## restructured bare β-Si₃N₄(0001) surface, one impact of a neutral 25 eV H atom, incident along the normal, aimed at a point 0.1 Å from the highest Si atom, on a line that passes 0.10 Å from Si 0.6 Å below the top and 1.66 Å from N at the top, slab at 0 K, at the moment of the greatest force on the projectile
PBEsol on r2SCAN geometries results
remark: not checked against measurements; the pseudopotentials make the closest collision's repulsion too low; one trajectory, not a mean
potential energy change ΔE_pot from the resting slab and far-off projectile: 23.82 eV

## Si(100)-(2×1):Cl with one Cl per dimer Si atom, one impact of a neutral 50 eV Kr atom, straight down the normal, aimed 1.91 Å off the Si atom sitting 1.2 Å below the top and 0.14 Å off the Si atom sitting 2.5 Å below the top, slab at 0 K, at the point of strongest force on the projectile
PBEsol on r2SCAN geometries results
remark: not checked against measurements; one trajectory, not a mean
potential energy change ΔE_pot from the resting slab and far-off projectile: 16.86 eV

## fluorinated monoclinic HfO2(-111), with 18.3 F per nm², after 4.6 exchanges per nm² of O for 2 F, one impact of a neutral 50 eV Ar atom, incident along the normal, on a line that passes 0.85 Å from F 2.1 Å below the top and 1.61 Å from Hf 2.9 Å below the top, slab at 0 K, at the moment of the greatest force on the projectile
RPBE on r2SCAN geometries results
remark: not checked against measurements; one trajectory, not a mean
potential energy change ΔE_pot from the resting slab and far-off projectile: 13.10 eV

## clean Ru(0001) surface, one impact of a neutral 25 eV O atom, normal impact on a slab at 0 K, aimed 0.1 Å away from the topmost Ru, with a top Ru atom 0.10 Å off the incident axis and another Ru, 2.0 Å deep, 1.48 Å off it, taken when the force acting on the projectile is strongest
r2SCAN+rVV10 on r2SCAN geometries results
remark: not checked against measurements; the pseudopotentials make the closest collision's repulsion too high; one trajectory, not a mean
potential energy change ΔE_pot from the resting slab and far-off projectile: 21.77 eV